First-principles data

cubic In2O3, Rh(In), In site, CN = 6 (O), d_avg = 2.18 Å, M = 1 μB (q = +1), 0 μB (q = 0) | DD-r2SCAN (remark: such values missed their lab check) | energy released on relaxing charge state +1 from the equilibrium geometry of charge state 0 to its own 0.69 eV | mean number of phonons emitted (Huang–Rhys factor) on relaxing in charge state +1 from the charge 0 geometry 13 | effective harmonic phonon energy of the q = +1 potential energy curve in the +1/0 configuration coordinate diagram 50 meV | energy released on relaxing charge state 0 from the equilibrium geometry of charge state +1 to its own 0.74 eV | mean number of phonons emitted (Huang–Rhys factor) on relaxing in charge state 0 from the charge +1 geometry 14 | effective harmonic phonon energy of the q = 0 potential energy curve in the +1/0 configuration coordinate diagram 49 meV
monoclinic HfO2 [P21/c, monoclinic], Ti(Hf)–Ba(Hf) center, charge -3, spin 1/2, about C1 symmetry, nucleus: Hf with 7 O at 2.03 to 2.26 Å, 3.34 Å from the atom with the most spin | DD-PBE0 on HSE06 geometries | integrated spin magnetization in the atom's Voronoi volume 0.004 electrons